DFT results

crystal & space group & case & theory & electronic density of states near the Fermi level (within about 0.4 eV) [states/eV per atom] \\
\hline
Hf$_3$Ru$_4$Ta & P4/mmm & neutral vacant tantalum site, supercell size: 32 atoms & r²SCAN & 0.211 \\
Ge$_4$LaNi$_6$ & P-6m2 & - & HISS & 0.419 \\